Computed values

According to the study of a defect (r²SCAN+rVV10, against HSE06's band edges), silicon on the phosphorus site (SiP) in Mg$_2$P$_2$Se$_6$ in C2/m has a defect formation enthalpy at mid-gap E$_F$ under the growth conditions most favourable to the defect of 0.06 eV.
According to the study of a defect (r²SCAN+rVV10, against HSE06's band edges), germanium on the arsenic site (GeAs) in arsenious oxide in P2$_1$ has a defect formation enthalpy at mid-gap E$_F$ under the growth conditions most favourable to the defect of 1.35 eV.
At the the study of a defect (r²SCAN, against HSE06's band edges) level, gold at an interstitial site (Au$_{\mathrm{i}}$) in CaGe$_4$O$_9$ in C2 shows a defect formation enthalpy at mid-gap E$_F$ under the growth conditions most favourable to the defect of 1.89 eV and an Au_i formation energy (E$_F$ at midgap, elemental Au reference) of 1.89 eV.